Calculated properties

compound	case	functional	remark	result
amorphous In-Ga-Zn-O (In:Ga:Zn = 1:4:1)	102 O atoms, pristine structure from quench run 4	LAK on r²SCAN geometries	such values missed their lab check; a learned potential made the glass	average absolute nuclear quadrupole coupling constant C_Q of ¹⁷O across all sites 4.17 MHz; site-averaged magnitude of the ¹⁷O NMR quadrupolar coupling C_Q (75 sites with 3 metal atoms in the first coordination shell) 4.70 MHz; site-averaged magnitude of the ¹⁷O NMR quadrupolar coupling C_Q (26 sites with 4 metal atoms in the first coordination shell) 2.69 MHz
amorphous Ga-Zn mixed oxide with a molar Ga-to-Zn ratio of 2:1	96 O atoms, pristine structure from quench run 4	LAK on r²SCAN geometries	such values missed their lab check; a learned potential made the glass	average absolute nuclear quadrupole coupling constant C_Q of ¹⁷O across all sites 4.45 MHz; site-averaged magnitude of the ¹⁷O NMR quadrupolar coupling C_Q (4 sites with 2 metal atoms in the first coordination shell) 4.50 MHz; site-averaged magnitude of the ¹⁷O NMR quadrupolar coupling C_Q (80 sites with 3 metal atoms in the first coordination shell) 4.78 MHz; site-averaged magnitude of the ¹⁷O NMR quadrupolar coupling C_Q (12 sites with 4 metal atoms in the first coordination shell) 2.21 MHz